a mean-field microkinetic model on rev-vdW-DF2 (worse than guessing on published processes) run on W deposition on an W(110) substrate by thermal ALD with sequential exposures to W(C6H6)2 and then HCOOH, doses: 10 Pa for 2 s then 100 Pa for 10 s, with 5 s purges (remark: this model missed its lab check; the model has no sink for the precursor's carbon, so any that stays limits growth; saturation is unsure, as dense layers rebuild the surface; no growth of W, with solid WC favoured; that may be false, as this functional puts deposition too far uphill) finished: net W growth per cycle at 100 °C = 0.00 atoms/nm²